Q: What does HSE03 give for the (100) face of Rb$_2$KOCl (Cmcm) (8.2 Å film)?
A: The ionization potential is 2.23 eV.

Q: What does HSE06 give for the (110) face of BaVS$_3$ (C222$_1$) (22.9 Å film) (remark: doubtful: the result may have an error that comes from the set-up or the analysis)?
A: The ionization potential is 4.46 eV.

Q: What does r2SCAN give for the (110) face of FrTlCl$_3$ (Fm$\bar{3}$m) (11.7 Å film)?
A: The ionization potential is 6.24 eV.

Task: estimate the r²SCAN+rVV10 result for the (110) surface of MoGaO3 (C2/c) (13.4 Å film) (remark: not the ground state).
Answer: ionization potential 4.48 eV

Q: What does HSE06 give for the (11$\bar{2}$0) face of CaZnGe (P6$_3$/mmc) (4.2 Å film)?
A: The ionization potential is 3.31 eV.

Q: What does vdW-DF-cx give for the (10$\bar{1}$0) face of Mg$_3$N$_2$ (P6$_3$/mmc) (12.0 Å film)?
A: The ionization potential is 3.49 eV.

Task: estimate the PBEsol result for the (11$\bar{2}$0) face of ordered Cd$_{0.5}$Hg$_{0.5}$S (P3m1) (10.4 Å film).
Answer: ionization potential 5.73 eV

Q: What does r2SCAN give for the (110) surface of Tl2S2Te (Cmc21) (5.9 Å film)?
A: The ionization potential is 4.58 eV.

Task: estimate the r²SCAN+rVV10 result for the (010) face of Bi$_2$InS$_4$Cl (C2/m) (5.8 Å film).
Answer: ionization potential 5.78 eV

Q: What does r2SCAN give for the (010) face of monoclinic ScOF (5.1 Å film)?
A: The ionization potential is 3.97 eV.

Task: estimate the rev-vdW-DF2 result for the (110) face of Al$_2$AsBi (I$\bar{4}$2d) (8.5 Å film).
Answer: ionization potential 4.95 eV

Task: estimate the PBEsol result for the (001) surface of PtS2 (Fd-3m) (10.0 Å film).
Answer: ionization potential 5.68 eV

Task: estimate the BEEF-vdW result for the (010) face of K$_2$CuNbSe$_4$ (Fddd) (10.0 Å film).
Answer: ionization potential 4.85 eV

Task: estimate the rev-vdW-DF2 result for the (100) surface of CaAg2GeS4 (I222) (6.8 Å film).
Answer: ionization potential 5.94 eV

Q: What does HSE06 give for the (010) face of BaPdO$_3$ (C2/m) (5.6 Å film)?
A: The ionization potential is 5.66 eV.

Task: estimate the HISS result for the (100) surface of Al6PAs5 (C2) (12.0 Å film).
Answer: ionization potential 6.20 eV

Q: What does r2SCAN give for the (100) face of AmOCl (P4/nmm) (7.9 Å film)?
A: The ionization potential is 4.19 eV.

Task: estimate the HSE06 result for the (100) face of ordered In$_{0.2}$Al$_{0.8}$P$_{0.2}$Sb$_{0.8}$ (I$\bar{4}$) (14.4 Å film).
Answer: ionization potential 5.28 eV

Q: What does HSE06 give for the (11$\bar{2}$0) face of AgAlSe$_2$ (R$\bar{3}$m) (5.6 Å film)?
A: The ionization potential is 6.19 eV.

Task: estimate the SCAN result for a sheet of SrMgBiI (R-3m) (1 layer).
Answer: ionization potential 5.09 eV

Q: What does r2SCAN give for the (010) face of brookite TiO$_2$ (Pbca) (4.6 Å film)?
A: The ionization potential is 8.45 eV.
Experiment gives TiO2 (anatase, I41/amd) an ionisation energy of 7.3 eV (valence band maximum relative to vacuum).

Q: What does PBEsol give for a (001) film of Y$_2$O$_3$ (about 13 Å thick)?
A: The ionization potential is 4.05 eV.

Task: estimate the WC result for the (110) face of BeZnTe$_2$ (I$\bar{4}$2d) (4.1 Å film).
Answer: ionization potential 5.62 eV

Task: estimate the LDA result for the (100) face of MgAg$_2$GeSe$_4$ (I$\bar{4}$) (5.9 Å film).
Answer: ionization potential 5.82 eV